Simulation summary

Crystal  Case  Theory  Remark  Result
β-gallium sesquioxide  Nb_{Ga} defect, most favourable atomic arrangement for each defect charge  DD-r2SCAN  not checked against measurements  algebraically smallest eigenvalue of Pij, the elastic dipole tensor, in the +2 charge state with EF at the valence-band edge (positive if the crystal expands) 5.2 eV; intermediate principal value of the elastic dipole tensor (positive = expansive) for charge state +2, Fermi level at the VBM 8.1 eV; P_max(q = +2, EF = E_VBM), largest eigenvalue of the elastic dipole tensor (positive = expansion) 9.9 eV
4H-carborundum  (O_{i} + C_{i}) complex, most favourable atomic arrangement for each defect charge  r2SCAN  not checked against measurements  lowest principal elastic dipole moment at charge 0 (positive sign: defect expands the lattice) 10.0 eV; P2 (q = 0), elastic dipole tensor eigenvalue with P1 ≤ P2 ≤ P3 (positive for expansion) 16.9 eV; highest principal component of the elastic dipole tensor, P_max (charge state 0, positive for expansion of the host) 50.4 eV
ferroelectric orthorhombic hafnium(IV) oxide  Mg_{i} defect, in the most stable geometry along its diffusion pathway  r2SCAN  not checked against measurements  algebraically smallest eigenvalue of Pij, the elastic dipole tensor, in the +2 charge state with EF at the valence-band edge (positive if the crystal expands) 13.4 eV; intermediate principal value of the elastic dipole tensor (positive = expansive) for charge state +2, Fermi level at the VBM 17.0 eV; P_max(q = +2, EF = E_VBM), largest eigenvalue of the elastic dipole tensor (positive = expansion) 33.5 eV
elemental silicon  Ge_{i} defect, most favourable atomic arrangement for each defect charge  DD-r2SCAN  -  lowest principal elastic dipole moment at charge 0 (positive sign: defect expands the lattice) 4.3 eV; P2 (q = 0), elastic dipole tensor eigenvalue with P1 ≤ P2 ≤ P3 (positive for expansion) 7.3 eV; highest principal component of the elastic dipole tensor, P_max (charge state 0, positive for expansion of the host) 16.5 eV
gallium mononitride  Al_{Ga} defect, most favourable atomic arrangement for each defect charge  DD-r2SCAN  not checked against measurements  lowest principal elastic dipole moment at charge 0 (positive sign: defect expands the lattice) -2.7 eV; P2 (q = 0), elastic dipole tensor eigenvalue with P1 ≤ P2 ≤ P3 (positive for expansion) -2.4 eV; highest principal component of the elastic dipole tensor, P_max (charge state 0, positive for expansion of the host) -2.4 eV
corundum (aluminum(III) oxide)  He_{i} defect, in the most stable geometry along its diffusion pathway  PBEsol  not checked against measurements  lowest principal elastic dipole moment at charge 0 (positive sign: defect expands the lattice) 4.1 eV; P2 (q = 0), elastic dipole tensor eigenvalue with P1 ≤ P2 ≤ P3 (positive for expansion) 4.1 eV; highest principal component of the elastic dipole tensor, P_max (charge state 0, positive for expansion of the host) 5.3 eV
alpha-quartz silicon(IV) oxide  Cu_{i} defect, most favourable atomic arrangement for each defect charge  r2SCAN  not checked against measurements  algebraically smallest eigenvalue of Pij, the elastic dipole tensor, in the +1 charge state with EF at the valence-band edge (positive if the crystal expands) 0.8 eV; intermediate principal value of the elastic dipole tensor (positive = expansive) for charge state +1, Fermi level at the VBM 1.2 eV; P_max(q = +1, EF = E_VBM), largest eigenvalue of the elastic dipole tensor (positive = expansion) 3.7 eV
aluminium nitride  (H_{i} + V_{Al}) complex, most favourable atomic arrangement for each defect charge  HSE06  not checked against measurements  algebraically smallest eigenvalue of Pij, the elastic dipole tensor, in the -1 charge state with EF at the valence-band edge (positive if the crystal expands) -3.9 eV; intermediate principal value of the elastic dipole tensor (positive = expansive) for charge state -1, Fermi level at the VBM 8.4 eV; P_max(q = -1, EF = E_VBM), largest eigenvalue of the elastic dipole tensor (positive = expansion) 10.0 eV